First-principles data

MS0 gives SrCaNiZn in R3m (remark: doubtful: it includes the strain energy of another functional's geometry) an E_form of -0.1 eV atom⁻¹.